rVV10 run on trigonal MgGe2Br6 (#164), Ga-on-Ge substitution, 1 in 8 finished: lattice constant a = 3.982 Å, lattice constant c = 18.95 Å, mean distance from the doped site to its 6 nearest neighbours = 2.821 Å, change in volume per atom = -0.340 %
DFT (PBE) run on orthorhombic Li2Mg (#63) finished: lattice constant a = 4.887 Å, lattice constant b = 10.27 Å, lattice constant c = 4.896 Å
DFT (PBEsol) run on beta-cobalt, Mn at a substitutional site, 12.5% Mn finished: lattice constant a = 3.475 Å, mean distance from the doped site to its 12 nearest neighbours = 2.457 Å, change in volume per atom = 0.390 %
DFT (PBE) run on rhombohedral VNbC2 (#166) finished: lattice constant a = 3.075 Å, lattice constant c = 14.89 Å
r2SCAN meta-GGA run on body-centered tetragonal indium finished: lattice constant a = 3.893 Å, lattice constant c = 3.517 Å, density = 7.153 g/cm³, mean distance to the nearest neighbour = 3.267 Å, shortest distance between two atoms = 3.267 Å [experiment: a = 3.25, c = 4.95 Å (tetragonal), density 7.31 g/cm³ (distorted ccp)]
DFT (PBEsol) run on trigonal GaAlN2 (#156) finished: lattice constant a = 3.146 Å, lattice constant c = 5.096 Å, density = 4.742 g/cm³, mean distance to the nearest neighbour = 1.909 Å, shortest distance between two atoms = 1.898 Å
DFT (PBEsol) run on orthorhombic SnSiO4 (#65), under +1.5% of biaxial strain in the (001) plane ({001} on the underlying tetragonal axes) finished: lattice constant a = 6.370 Å, lattice constant b = 6.533 Å, lattice constant c = 2.928 Å
DFT-LDA run on tetragonal SrTiO3 (I4/mcm) finished: lattice constant a = 5.426 Å, lattice constant c = 7.737 Å, density = 5.349 g/cm³, mean distance to the nearest neighbour = 2.061 Å, shortest distance between two atoms = 1.930 Å [experiment: a = 5.51, c = 7.798 Å (tetragonal, below 105 K); SrTiO3 (Pm-3m): density 5.1 g/cm³]
DFT (PBE) run on orthorhombic RuNiSi2 (#31) finished: lattice constant a = 3.048 Å, lattice constant b = 5.463 Å, lattice constant c = 6.247 Å
DFT (PBEsol) run on rhombohedral TiHfCN (#160) finished: lattice constant a = 3.125 Å, lattice constant c = 15.24 Å
PBE+D3(BJ) run on gamma-indium monoselenide (#160), Ga-on-In substitution (site 2 of 2), 1 in 14 finished: lattice constant a = 4.002 Å, lattice constant c = 24.92 Å, mean distance from the doped site to its 4 nearest neighbours = 2.531 Å, change in volume per atom = -1.110 %
DFT (PBEsol) run on InGaAl2N4 (Pm) finished: lattice constant a = 5.242 Å, lattice constant b = 3.219 Å, lattice constant c = 5.608 Å
DFT (PBE) run on orthorhombic Ga5P4As (#44) finished: lattice constant a = 3.928 Å, lattice constant b = 19.63 Å, lattice constant c = 5.547 Å, density = 4.250 g/cm³, mean distance to the nearest neighbour = 2.391 Å, shortest distance between two atoms = 2.381 Å
r2SCAN+rVV10 run on WMoTeSe3 (P1), As substituting for Se (site 3 of 6), 1 in 12 finished: lattice constant a = 3.376 Å, lattice constant b = 5.832 Å, lattice constant c = 13.67 Å, mean distance from the doped site to its 3 nearest neighbours = 2.506 Å, change in volume per atom = -0.828 %
DFT (PBE) run on trigonal InGa2As2Bi (#156), Te-on-Bi substitution, 1 in 4 finished: lattice constant a = 4.301 Å, lattice constant c = 10.82 Å, mean distance from the doped site to its 4 nearest neighbours = 2.864 Å, change in volume per atom = 0.240 %
DFT (PBEsol) run on triclinic AlGe10Si (#1), far pair finished: lattice constant a = 8.025 Å, lattice constant b = 8.006 Å, lattice constant c = 10.66 Å, shortest distance between the two Al atoms = 4.669 Å